Within HSE06 on r2SCAN geometries, an O atom (bonded to 1 Ga and 3 Zn; 2.37 Å from the defect) at interstitial H (charge -1; as a hydroxyl; nearest metals Zn at 2.1 Å, Ga at 2.4 Å, In at 2.5 Å, Zn at 2.6 Å and Zn at 2.7 Å) in amorphous InGaZnO4 (remark: such values missed their lab check; a learned potential made the glass; metals trap two of the electrons, and in HSE06 such forms are almost never as stable as charge +1; includes a lasting rearrangement of the glass; the sign means little, as η is near 1) is found to have a quadrupole coupling C_Q of ¹⁷O of -1.45 MHz.